Calculated properties

Q: What does DFT-r2SCAN give for cubic HfZr3Mn4Rh4Ge4 (P-43m)?
A: The heat of formation is -0.42 eV/atom.